Calculated properties

- free-standing (001) slab of monoclinic (P21/c) HfO2 with 8 cation layers, after in-plane lattice relaxation, areas referred to the as-cut slab, bare surfaces: r2SCAN+rVV10 (remark: not checked against measurements) lower principal in-plane strain from the bulk's lattice (positive if tensile) -3.02 %, higher principal in-plane strain from the bulk's lattice (positive if tensile) 1.30 %, energy gained by relaxing the in-plane lattice 30.7 meV per cation
- unsupported (211) nanosheet comprising 5 cationic layers of antipolar Pbca-ZrO2, lattice allowed to relax in the film plane, areas evaluated as cut, nothing adsorbed, axes of the 10.1 × 5.3 × 5.1 Å cell: r2SCAN+rVV10 (remark: not checked against measurements) lower principal in-plane strain from the bulk's lattice (positive if tensile) -1.33 %, higher principal in-plane strain from the bulk's lattice (positive if tensile) -1.15 %, energy gained by relaxing the in-plane lattice 12.8 meV per cation